DFT results

At the TASK level, Y₂PdAg in Fm-3m shows a density of electronic states g(E) within roughly 0.4 eV on either side of the Fermi level of 0.577 states/eV per atom.
According to DFT-r2SCAN, SrCaCu2P2 in P-3m1 has a unit-cell edge length a of 4.058 Å and a unit-cell edge length c of 8.191 Å.
At the DFT-HSE06 level, the point defect Pb_{In} in Nb₄InGaB₂ in P-6m2 (1-in-4 replacement) (remark: doubtful: it includes the strain energy of another functional's geometry) shows a ΔE_sub of 0.37 eV.
According to PBEsol+DMFT, the point defect Cd_{Au} in NbAu₂ in P6/mmm (1-in-18 replacement) has a largest paramagnetic-state d-shell local moment at long times of 0.175 μB and a largest instantaneous d-shell magnetic moment of 1.786 μB.